DFT results

Crystal; Space group; Functional; Result
K₄Pu₃HfS₈; R3̄m, rhombohedral; r²SCAN+rVV10; magnetic moment 1.00 μB/atom
NbV₅Rh₂; P4̄m2, tetragonal; DFT-r2SCAN; "colour CIELAB (L*) 86; colour CIELAB (a*) -1; colour CIELAB (b*) 6; colour CIELAB (C*) 6"
SrSn₃I₈; R3̄m, rhombohedral; r²SCAN+rVV10; volume 42.1 Å³/atom
BaY₂Mg₃; P4/mmm, tetragonal; DFT-r2SCAN; bulk modulus 30 GPa
MgMn₆Sn₆; P6/mmm, hexagonal; DFT-r2SCAN; states at the Fermi level 0.41 per eV per atom
TiNbAuAl; Pmmm; DFT-r2SCAN; formation energy -0.41 eV/atom
La₃PtNTe; P2₁/m, monoclinic; r²SCAN+rVV10; "wavelength (dip in reflectance) 670 nm; reflectance (dip in reflectance) 20 %"
C₆H₁₄Cl₆N₂Pt; R3̄m, rhombohedral; r²SCAN+rVV10; "energy above hull 128 meV/atom; cohesive energy 3.92 eV/atom; density 2.74 g/cm³; formation energy with spin-orbit coupling -0.383 eV/atom"
MgZr₂; R3̄m, rhombohedral; DFT-r2SCAN; "reflectance (450 nm) 62 %; reflectance (550 nm) 58 %; reflectance (633 nm) 61 %; reflectance (650 nm) 62 %"
Nb₉Mo₇; Pm3̄m, cubic; DFT-r2SCAN; "states at the Fermi level per eV per atom of its element (Nb 4d) 0.46; states at the Fermi level per eV per atom of its element (Mo 4d) 0.54"
KCdGeBr₅; C2/c, monoclinic; r²SCAN+rVV10; "hole mass (at 2° from c) 0.34 m_e; hole mass (along b) 6.0 m_e; hole mass (at 2° from the normal to the bc plane) 14 m_e"
Rh4Ge3P; Pm; DFT-r2SCAN; "shear modulus 82.1 GPa; Young's modulus 214 GPa; Poisson ratio 0.30; density 9.27 g/cm³; hydrostatic bulk modulus 178 GPa; universal anisotropy index 0.38"